## Be2AlN2Cl (P-6m2)
GW (G0W0@LDA) results
calculated smallest direct gap: 4.142 eV

## SiSn2GeO8 (Cmm2)
LDA results
harmonic mean of the directional hole effective masses: 1.425 m0

## LaYAl2O6 (Fm-3m)
SevenNet-l3i5 (machine-learned potential) results
polycrystalline shear modulus in the Voigt-Reuss-Hill approximation: 119.6 GPa
Hill Young's modulus EH: 299.0 GPa
C11: 323.7 GPa
C12: 137.3 GPa
C44: 141.3 GPa
polycrystalline Poisson's ratio ν (Hill average): 0.250

## Sc2AlN3 (P-3m1)
GW (G0W0@PBE) results
calculated band gap: 1.41 eV